Simulation summary

[PBEsol on HSE06 geometries] monoclinic ZrO2 in P21/c, no. 14, F–Ga defect pair (F(O)–Ga(Zr)), charge +1, spin 1/2, on the O site with 3 Zr at a mean 2.09 Å, about C1 symmetry, nucleus: Zr with 7 O at 2.03 to 2.30 Å, 2.3 Å from the atom with the most spin (remark: a lower, rearranged state exists; the isotropic part lacks core polarization): axial ⁹¹Zr hyperfine coupling b (A∥ = a + 2b) = 0.32 MHz